First-principles data

[DFT (r2SCAN)] LaPt2Sb2 (P4/nmm), 121Sb Mössbauer spectrum: mean isomer shift against InSb = 0.88 mm/s
[DFT (r2SCAN)] KSb3O4Br2 (Amm2), 121Sb Mössbauer parameters: mean isomer shift against InSb = -6.33 mm/s
[r2SCAN+rVV10] C2H9B7Sb2 (Pna21), 121Sb Mössbauer parameters: mean isomer shift against InSb = -2.76 mm/s
[DFT (r2SCAN)] Sc6Sb3As2Se (C2/m), 121Sb Mössbauer spectrum: mean isomer shift against InSb = 1.34 mm/s
[DFT (r2SCAN)] MnNiSb6 (C2/m), 121Sb Mössbauer spectrum: mean isomer shift against InSb = -1.42 mm/s
[r2SCAN+rVV10] ordered Ca3Sb1.5As0.5 (P21/c), 121Sb Mössbauer parameters: mean isomer shift against InSb = 1.31 mm/s
[DFT (r2SCAN)] Hf2TiNi4Sb4 (I-42m), 121Sb Mössbauer parameters: mean isomer shift against InSb = 2.32 mm/s
[DFT (r2SCAN)] Sc5Sb3 (Pnma), 121Sb Mössbauer parameters: mean isomer shift against InSb = 1.80 mm/s
[DFT (r2SCAN)] Sr2Sb2O5 (Pnma), 121Sb Mössbauer spectrum: mean isomer shift against InSb = -1.02 mm/s
[r2SCAN+rVV10] Sb4O5F2 (P21/c), 121Sb Mössbauer parameters: mean isomer shift against InSb = -3.90 mm/s
[r2SCAN+rVV10] beta-CsSb (P21/c), 121Sb Mössbauer spectrum: mean isomer shift against InSb = -0.48 mm/s
[DFT (r2SCAN)] ScVRh2Sb2 (Pmn21), 121Sb Mössbauer parameters: mean isomer shift against InSb = 2.39 mm/s
[DFT (r2SCAN)] Ni12ZnSb3 (P4/mmm), 121Sb Mössbauer parameters: mean isomer shift against InSb = 2.95 mm/s
[r2SCAN+rVV10] La4Au3Sb8 (P-4m2), 121Sb Mössbauer spectrum: mean isomer shift against InSb = -0.40 mm/s
[r2SCAN+rVV10] USb2 (P4/nmm), 121Sb Mössbauer spectrum: mean isomer shift against InSb = -0.15 mm/s
[r2SCAN+rVV10] NpSb2 (Cmce), 121Sb Mössbauer parameters: mean isomer shift against InSb = -0.32 mm/s
[r2SCAN+rVV10] ZnGaSnSb3 (Imm2), 121Sb Mössbauer parameters: mean isomer shift against InSb = 0.15 mm/s
[r2SCAN+rVV10] Sr6Sb3As (P21/c), 121Sb Mössbauer spectrum: mean isomer shift against InSb = 1.18 mm/s
[DFT (r2SCAN)] TiNbSn2Sb2 (P4mm), 121Sb Mössbauer parameters: mean isomer shift against InSb = 0.15 mm/s
[r2SCAN+rVV10] Ca2AgAuSb2 (Pm), 121Sb Mössbauer parameters: mean isomer shift against InSb = 0.91 mm/s
[r2SCAN+rVV10] La4Ag5Sb7 (I-42m), 121Sb Mössbauer spectrum: mean isomer shift against InSb = 0.32 mm/s
[DFT (r2SCAN)] Ni12SnSb3 (P4/mmm), 121Sb Mössbauer parameters: mean isomer shift against InSb = 3.04 mm/s
[r2SCAN+rVV10] KNa4SnSb3 (P21/c), 121Sb Mössbauer parameters: mean isomer shift against InSb = 0.37 mm/s
[DFT (r2SCAN)] Sr2Sb2O7 (Imma), 121Sb Mössbauer spectrum: mean isomer shift against InSb = 8.17 mm/s
[r2SCAN+rVV10] NaSr2Cd2Sb3 (Pnma), 121Sb Mössbauer parameters: mean isomer shift against InSb = 0.86 mm/s
[DFT (r2SCAN)] La2Ni4Sb3As (P-4m2), 121Sb Mössbauer spectrum: mean isomer shift against InSb = 1.65 mm/s
[DFT (r2SCAN)] Sc3TiSb4 (Cmmm), 121Sb Mössbauer spectrum: mean isomer shift against InSb = 1.28 mm/s
[DFT (r2SCAN)] La2Fe4Sb5 (Cm), 121Sb Mössbauer parameters: mean isomer shift against InSb = 0.51 mm/s
[r2SCAN+rVV10] NdAuSb2 (P4/nmm), 121Sb Mössbauer spectrum: mean isomer shift against InSb = -0.39 mm/s
[DFT (r2SCAN)] FeNiSb4 (P2/m), 121Sb Mössbauer parameters: mean isomer shift against InSb = -0.55 mm/s
[DFT (r2SCAN)] Sr3Cu4Sb4 (Immm), 121Sb Mössbauer spectrum: mean isomer shift against InSb = 1.10 mm/s
[DFT (r2SCAN)] Ru2Sb3Te (Pm), 121Sb Mössbauer parameters: mean isomer shift against InSb = -0.15 mm/s